Simulation summary

r2SCAN+rVV10 run on BaCaSb in I4/mmm finished: volume per atom = 37.2 Å³/atom
DFT-r2SCAN run on NaPd2Zn3 in P6/mmm finished: volume per atom = 17.1 Å³/atom